First-principles data

Calculations on a sheet of GeSe₂ (#164) (4 ML) with PBE+D3(BJ) yield an average nearest-neighbor distance ⟨dNN⟩ of 2.572 Å, a distance between the outermost atomic planes of 20.88 Å and a mean interlayer distance of 5.947 Å. With GGA-PBE, we obtain for ordered Hf₀.₇₅Ti₀.₂₅C (#65) a DOS near EF (about ±0.4 eV) of 0.156 states/eV per atom. With BLYP, we obtain for a (0001) film of GaAlO3 (about 9 Å thick, with Bi for the outermost Ga) an E_vac − E_VBM of 4.29 eV. With GGA-PBEsol, we obtain for neutral vanadium on the Zn site in ZnV₂O₆ (#5) (supercell of 36 atoms) a total magnetic moment per cell of 3.003 μ_B. With rev-vdW-DF2, we obtain for Y₂Ti₂GeSi (#99) a DOS near EF (about ±0.4 eV) of 1.052 states/eV per atom. Calculations on a sheet of GeAsSe (#52) (2 ML) with PBE+D3(BJ) (remark: doubtful: the k-points may have missed a band edge, or a crossing of bands) yield a CBM effective mass of 0.83 m_0. Calculations on the (110) cubic CrN surface (7.2 Å thick film) with GGA-PBEsol (remark: not the ground state; doubtful) yield a surface energy per unit area of 1.64 J/m2. Calculations on BaSrTiO4 (I4mm) with revPBE (remark: doubtful: it includes the strain energy of another functional's geometry) yield a formation energy of -2.78 eV atom⁻¹. Measurements on BaSrTiO4 (phase not stated) find a formation enthalpy of -2276.1 kJ/mol. Calculations on a (110) film of TlI (thickness ≈ 15 Å, Rb substituted for the outermost Tl) with WC yield an electron affinity of 2.97 eV. With GGA-PBE, we obtain for the (100) HfSi₂ surface (#70) (6.3 Å thick film) a DOS near EF (about ±0.2 eV) of 0.553 states/eV per atom. With DFT-LDA, we obtain for the (101̄0) NiAs-type CrSb surface (6.7 Å thick film) an average nearest-neighbor distance ⟨dNN⟩ of 2.633 Å, a film thickness (nucleus to nucleus) of 5.588 Å and a shortest interatomic distance of 2.630 Å. With GGA-PBEsol, we obtain for the (110) InN surface (#216) (10.7 Å thick film) a computed direct gap Eg,dir of 0.421 eV. In experiments on bulk InN (zincblende, F-43m), the band gap is 0.61 eV (direct). Calculations on the (001) FeS surface (#62) (11.1 Å thick film) with GGA-PBE (remark: doubtful) yield a work function φ of 5.16 eV. Calculations on ZrSiO (#129) with r²SCAN yield a DOS near EF (about ±0.4 eV) of 0.181 states/eV per atom. With AM05, we obtain for ordered Al₀.₅In₀.₅N (#115) a Hill shear modulus of 79.20 GPa, an E_VRH of 204.8 GPa, an excess enthalpy over a mechanical mixture of F4̄3m AlN and F4̄3m InN of 55.03 meV atom⁻¹, a Poisson's ratio (Voigt–Reuss–Hill average) of 0.293, a longitudinal sound velocity vl (polycrystalline) of 6.997 km/s and a vt (polycrystal) of 3.788 km/s. With GGA-PBEsol, we obtain for the (112̄0) Sc₂InAlN₄ surface (#166) (7.9 Å thick film) an E_vac − E_VBM of 3.98 eV. Calculations on the (112̄0) GeSi₅ surface (#156) (7.8 Å film with H-terminated surfaces) with AM05 (remark: doubtful: it includes the strain energy of another functional's geometry) yield a surface energy referenced to the bulk and molecular H₂ of 0.173 J/m2. With PBE+D3(BJ), we obtain for a neutral S self-interstitial in ordered SnS₁.₅Se₀.₅ (#2) (supercell of 24 atoms) a maximum host-atom displacement of 1.463 Å. With r²SCAN+rVV10, we obtain for neutral interstitial B in MgAl₂ (#65) (in the magnesium-rich limit, using a cell of 36 atoms) (remark: doubtful: it includes the strain energy of another functional's geometry) a formation energy E_f of 0.91 eV. With PET-OMAD-S (machine-learned potential), we obtain for the (100) D022 TiAl₃ surface (5.7 Å thick film) a surface energy per unit area of 1.88 J/m2. Calculations on the (112̄0) ordered In₀.₅Ga₀.₅Sb surface (#156) (6.7 Å thick film) with GGA-PBE yield an electron affinity of 4.21 eV. Calculations on Ni substituting for Zn (site 2 of 2) in MgZn2O3 (Cmc21) (1 in 8) with GGA-PBE yield a ΔE_sub of 2.26 eV. With WC, we obtain for an Al-for-Ge substitution in GeCS₄ (#82) (1/5 substitution) (remark: doubtful: it includes the strain energy of another functional's geometry) a ΔE_sub of -0.70 eV. Calculations on Mo substituting for W (next to 1 Ge and 9 Si) in W3GeSi5 (Fmm2) (1 in 9) with r²SCAN yield an a-axis length of 4.569 Å, a unit-cell edge length b of 13.71 Å, a lattice parameter c of 7.865 Å, a mean distance between the dopant and its 10 nearest neighbours of 2.625 Å and a volume change per atom of -0.027 %.